Simulation summary

At the DFT-PBEsol level, MgTi₂C (R3m) shows a compression modulus of 101 GPa.